Q: What does DFT-r2SCAN give for BaSi₂O₅ in Pmn2₁, #31?
A: The formation energy is -3.2 eV per atom.
When BaSi2O5 (Pnma) is measured, the formation enthalpy is -585.5 kcal/mol (298 K).

Q: What does r²SCAN+rVV10 give for Sr2CuO2Br in R-3m?
A: The formation energy is -2.3 eV per atom.